Calculated properties

crystal, method, remark, "ETS − EIS, with the adsorbed reactant as initial state [eV]"
dissociation of adsorbed SiH into adsorbed H and Si on Rh(111), rev-vdW-DF2, this method missed its lab check; the saddle is mainly another motion than the bond's breaking, 0.56
MoO(OH)* → MoO* + OH* on Mo(110), r²SCAN+rVV10//rev-vdW-DF2, the same calculation in rev-vdW-DF2 missed its lab check, 0.50
the reaction CCHCCO* → CCHC* + CO* on Ru(10-15), r²SCAN+rVV10//rev-vdW-DF2, the same calculation in rev-vdW-DF2 missed its lab check, 0.41